{"compound": "InGaZnO4 (IGZO)", "space_group": "#10", "system": "defect pair of Hf incorporated on the In sublattice and an interstitial F atom, row-type Ga/Zn order, net charge 0, at the In position surrounded by 6 O between 2.17 and 2.23 Å away", "method": "r2SCAN", "remark": "such values missed their lab check", "average change in oxygen 1s binding energy from its perfect-crystal value for 2 atoms 1.9 Å from the defect center (initial-state approximation) [eV]": -0.45, "initial-state O 1s core-level binding energy shift relative to the pristine crystal for an atom 2.1 Å from the defect center [eV]": -0.19, "initial-state O 1s core-level binding energy shift relative to the pristine crystal for an atom 2.2 Å from the defect center [eV]": 0.13, "initial-state O 1s core-level binding energy shift relative to the pristine crystal for an atom 3.0 Å from the defect center [eV]": -0.14, "initial-state O 1s ΔBE referenced to the defect-free host (1 atom, distance to defect center 3.1 Å, algebraic minimum over 2 nonequivalent sites at that distance) [eV]": -0.37, "initial-state ΔE_B(O 1s) w.r.t. perfect crystal (avg. of 2 atoms at r = 3.1 Å from defect center, higher-valued of 2 site types at this r) [eV]": -0.23}
{"compound": "amorphous SiO2 with 4.1 OH per 100 Å² of surface", "system": "MoCl5 adsorbed on a full inhibitor layer of pivalic acid (bound by tBuCOOH + OH* → C5H9O2* + H2O; 2.8 per nm²), less one molecule per cell,, 1.45 nm² supercell", "method": "HSE06-D3(BJ)//r2SCAN+rVV10", "remark": "not checked against measurements; one patch of a glass that a learned potential made; the slab has a lower form", "ΔE_ads for the molecularly adsorbed state (negative = stable) [eV]": -1.12}